First-principles data

Formula  Symmetry  Method  net magnetic moment μ [μB per atom]
orthorhombic CoRh2  Pnma, #62  r²SCAN  1.09